DFT results

crystal & space group & system & theory & remark & result \\
\hline
C11b niobium disilicide & - & - & RPBE & - & density of states within about 0.2 eV of the Fermi level 0.312 states/eV per atom; mean Fermi velocity 6.763 10⁵ m/s \\
CdHgPCl & No. 25 & -2.4% (010) biaxial strain & r2SCAN+rVV10 & doubtful & hole mass (harmonic mean over directions) 0.471 m_e \\
Hg6S5Se & No. 115 & - & PBEsol & - & formation energy -0.20 eV/atom \\
MoAlN2 & P3m1 & - & PBEsol & - & formation energy -0.73 eV/atom \\
SnZnO2 & No. 99 & - & PBE+D3(BJ) & - & formation energy -1.18 eV/atom \\
Ba2NiReO6 & No. 225 & - & PBE+U & - & formation energy -2.48 eV/atom \\
pre-perovskite PbTiO3 & I4/m & - & PBE & - & hole mass (harmonic mean over directions) 1.231 m_e \\
ordered Hg0.75Zn0.25Te & No. 115 & +1.2% (001) biaxial strain & LDA & - & strain normal to the (001) plane -1.642 % \\
ordered Sn0.5Ge0.5In2Te4 & - & 2D sheet & PBEsol & - & density of states within about 0.2 eV of the Fermi level 0.265 states/eV per atom \\
NaLiTiMoO6 & No. 146 & - & GW (G0W0 from PBEsol) & - & calculated band gap 3.81 eV \\
Ta3Co3GeSi2 & No. 174 & - & LDA & - & density of states within about 0.2 eV of the Fermi level 0.772 states/eV per atom \\
MnZnO2 & No. 156 & AFM, alternating (0001) planes & PBEsol & - & volume 12.5 Å³/atom \\
CuCaAlAs2 & No. 47 & - & PBE & - & density of states within about 0.2 eV of the Fermi level 0.356 states/eV per atom \\
Ga5PSb4 & P4/mmm & - & r²SCAN & - & formation energy 0.29 eV/atom \\
ordered Hf0.4Zr0.6O2 & No. 166 & - & LAK & - & mean electron effective mass 1.08 m_e \\
Au7Zn & No. 10 & uniaxially strained by +0.75% along [010] & PBEsol & - & lattice constant a 4.901 Å; lattice constant b 2.942 Å; lattice constant c 9.452 Å; density 17.96 g/cm³; mean distance to the nearest neighbour 2.800 Å; shortest distance from Zn to its first shell of neighbours 2.741 Å \\
Nb2O5 & P21/m & +2.4% uniaxial strain along [100] & PBE+D3(BJ) & - & energy relative to the unstrained cell 3.163 meV/atom; uniaxial stress, positive in tension 3.394 GPa \\
Ba3HfTi2O9 & No. 99 & uniaxially strained by -2% along [001] & PBE & - & mean electron effective mass 0.68 m_e \\
LaBi2AlO6 & R3 & - & PW91 & - & mean electron effective mass 0.89 m_e \\
ordered Ge0.5Sn0.5Se0.25Te0.75 & No. 123 & - & PBE & - & volume 28.9 Å³/atom \\
Al3P2As & P3m1 & - & PBEsol+D3(BJ) & - & elastic constant C13 47.90 GPa; elastic constant C33 162.4 GPa; elastic constant C44 38.00 GPa; Poisson's ratio (Hill average) 0.284; Vickers hardness (empirical estimate) 6.546 GPa; longitudinal speed of sound in a polycrystal 7.046 km/s \\
ordered Mg0.375Zn0.625S & No. 6 & - & LDA & - & mean electron effective mass 0.19 m_e \\
wurtzite aluminum antimonide & No. 186 & +2.4% equibiaxial strain in (11-20), other strain components zero & PBE & - & energy relative to the unstrained cell 12.30 meV/atom; mean in-plane stress, positive in tension 2.615 GPa \\
Nb3ZrO8 & No. 121 & +1.5% (110) biaxial strain & PBEsol & doubtful: the cells may differ in a second way, such as a distortion that only some of them made, so their differences needn't come from the stated change & volume 10.6 Å³/atom \\